DFT results

- clean (110) facet of W, reaction MoCl5 → MoCl4* + Cl* at a full inhibitor layer of FC6H4NH2 (bound by FC6H4NH2 → C6H5NF* + ½ H2; 2.7 per nm²), less one molecule per cell,, 1.48 nm² supercell: r2SCAN+rVV10 (remark: the inhibitors move aside, over an unknown barrier) reacting Mo-Cl distance at the transition state 3.28 Å, reacting Mo-W distance at the transition state 2.90 Å, reacting Cl-W distance at the transition state 2.67 Å
- bare TiN(100) slab, reaction MoCl5 → MoCl4* + Cl* at a full inhibitor layer of butanoic acid (bound by nPrCOOH → C4H7O2* + ½ H2; 5.6 per nm²), 1.78 nm² supercell: r2SCAN+rVV10 (remark: an unconfirmed saddle) reacting Mo-Cl distance at the transition state 5.34 Å, reacting Cl-Ti distance at the transition state 3.15 Å